Computed values

formula  space group  case  method  remark  result  lab value
TmMn2B2C  I4/mmm  -  SevenNet-l3i5 (machine-learned potential)  doubtful: it relaxed to a cell whose proportions differ from the given one's by over 8%  lowest optical phonon at the zone centre (negative if imaginary) 34.86 cm⁻¹  -
Cd₂MnZnTe₄  Cm  -  SevenNet-0+D3(BJ) (machine-learned potential)  -  lowest optical phonon at the zone centre (negative if imaginary) 28.08 cm⁻¹  -
cubic zirconium(III) nitride  -  +2.25% strain along [001], no Poisson relaxation  rev-vdW-DF2  -  lowest optical phonon at the zone centre (negative if imaginary) 435.7 cm⁻¹  -
tungsten(IV) sulfide (WS₂)  P6₃/mmc  -  PET-OMAD-S+D3(BJ) (machine-learned potential)  -  lowest optical phonon at the zone centre (negative if imaginary) 33.97 cm⁻¹  -
MoPb2  P6222  -  LDA  -  lowest optical phonon at the zone centre (negative if imaginary) 51.20 cm⁻¹  -
AgAuRe2O8  I-4  -  MACE-MPA-0+D3(BJ) (machine-learned potential)  doubtful: it relaxed to a cell whose proportions differ from the given one's by over 8%  lowest optical phonon at the zone centre (negative if imaginary) 43.05 cm⁻¹  -
spinel cadmium thiochromite  -  biaxially strained by +1% in the (001) plane  PBE  -  lowest optical phonon at the zone centre (negative if imaginary) 89.56 cm⁻¹  -
gallium monoselenide (GaSe)  -  2D slab, biaxial strain ε∥ = +0.8%  PBE  -  lowest optical phonon at the zone centre (negative if imaginary) 57.40 cm⁻¹  -
Hf₂Ag  I4/mmm  biaxially strained by -1.5% in the (001) plane  PBEsol  doubtful: differences from other cells or methods may come from unequal k-meshes, smearings or other settings  lowest optical phonon at the zone centre (negative if imaginary) 108.4 cm⁻¹  -
thallium lead triiodide (TlPbI₃)  Cmcm  -  r2SCAN  -  lowest optical phonon at the zone centre (negative if imaginary) 12.11 cm⁻¹; mean electronic relative permittivity 5.878; long-wavelength refractive index (mean over directions) 2.425  -
In₄PAsSb₂  R3m  -  PET-OMat-S (machine-learned potential)  -  lowest optical phonon at the zone centre (negative if imaginary) 24.74 cm⁻¹  -
CrTi₆C₄Nb  P6̄m2  -  PET-OMat-S (machine-learned potential)  -  lowest optical phonon at the zone centre (negative if imaginary) 31.57 cm⁻¹  -
Hf₂Si₃C₅  R3m  -  MACE-MPA-0 (machine-learned potential)  -  lowest optical phonon at the zone centre (negative if imaginary) -31.42 cm⁻¹  -
MgFeO₂  P4/mmm  -  SevenNet-l3i5 (machine-learned potential)  -  lowest optical phonon at the zone centre (negative if imaginary) -254.1 cm⁻¹  -
ordered Sn₀.₅Ge₀.₂₅Si₀.₂₅  P3m1  at a pressure of 3 GPa  PET-OMat-S (machine-learned potential)  -  lowest optical phonon at the zone centre (negative if imaginary) 36.80 cm⁻¹  -
Cs₂LiInCl₆  Fm3̄m  -  PBE  -  lowest optical phonon at the zone centre (negative if imaginary) 48.04 cm⁻¹  -
V₃WSi₈  Immm  -  MACE-MPA-0 (machine-learned potential)  -  lowest optical phonon at the zone centre (negative if imaginary) 138.5 cm⁻¹  -
iron monoselenide (FeSe)  P6₃/mmc  cell parameters taken from MnSe  PET-OMat-S (machine-learned potential)  -  lowest optical phonon at the zone centre (negative if imaginary) 49.27 cm⁻¹  -
H4NF  P63mc  -1% biaxial strain in the (0001) plane  LDA  -  lowest optical phonon at the zone centre (negative if imaginary) 56.38 cm⁻¹; mean electronic relative permittivity 1.847; long-wavelength refractive index (mean over directions) 1.359; birefringence (extraordinary less ordinary index) 0.003  unstrained H4NF (solid, P63mc): refractive index = 1.315 (at 589 nm, hexagonal)
ordered Ge₀.₅Sn₂.₅N₄  Pm  -  PET-OMat-S+D3(BJ) (machine-learned potential)  -  lowest optical phonon at the zone centre (negative if imaginary) -143.7 cm⁻¹  -
Li₄Mg₂SiSn  Cmm2  -  MACE-MPA-0 (machine-learned potential)  -  lowest optical phonon at the zone centre (negative if imaginary) 57.41 cm⁻¹  -
fluorite-type CoSi2  Fm-3m  -2% biaxial strain in the (001) plane  GFN1-xTB (tight binding)  -  lowest optical phonon at the zone centre (negative if imaginary) 282.0 cm⁻¹  -
cubic strontium titanium trioxide  -  (111) in-plane biaxial strain of -3%, no out-of-plane cell relaxation  PET-OMAD-S (machine-learned potential)  -  lowest optical phonon at the zone centre (negative if imaginary) 104.8 cm⁻¹  -
t-zirconium(IV) oxide  -  -  PBE  -  lowest optical phonon at the zone centre (negative if imaginary) 73.16 cm⁻¹  -